{"formula": "CsLiTeBr6", "sg": "P312", "xc": "SevenNet-l3i5+D3(BJ) (machine-learned potential)", "elastic constant C44 [GPa]": 5.26, "highest zone-centre vibration of the computed cell [cm⁻¹]": 242.4, "Poisson's ratio (Hill average)": 0.315, "longitudinal speed of sound in a polycrystal [km/s]": 2.181, "transverse speed of sound in a polycrystal [km/s]": 1.134, "elastic Debye temperature [K]": 112.1}
{"formula": "Ti7Cr6", "sg": "R-3m", "xc": "PET-OMat-S (machine-learned potential)", "elastic constant C44 [GPa]": 26.58, "Poisson's ratio (Hill average)": 0.396, "longitudinal speed of sound in a polycrystal [km/s]": 5.793, "transverse speed of sound in a polycrystal [km/s]": 2.409, "elastic Debye temperature [K]": 332.7}